With r2SCAN ΔSCF, we obtain for Cl on Te's site next to P on Te's site in zinc-blende CdTe (space group F-43m) (charge 0, atom: Cd with 1 P at 2.47 Å and 2 Te at 2.83 Å, 2.5 Å from the defect) (remark: such values missed their lab check, which had only other elements) a Cd 3d core-level binding energy shift from the defect-free crystal of 0.05 eV, an initial-state component of the cadmium 3d XPS chemical shift, referenced to the defect-free host of 0.00 eV and a final-state contribution to the Cd 3d core-level shift relative to the perfect crystal of 0.05 eV.